Simulation summary

| Crystal | Space group | Case | Functional | Remark | me* [m_0] |
|---|---|---|---|---|---|
| NiPS₃ | C2/m | under biaxial strain of +1% in the (001) plane, other dimensions fixed | r²SCAN | doubtful | 1.82 |
| GeSi₇C₈ | R3m | - | GGA-PBEsol | - | 0.44 |
| GeZrO₄ | R3̄m | with the lattice vectors of HfZrO₄ | r²SCAN | - | 0.57 |
| GaAlN2 | P3m1 | - | LDA | - | 0.27 |